Simulation summary

With rev-vdW-DF2, we obtain for AlGeTe in R-3m a volume per atom of 28.4 Å3/atom.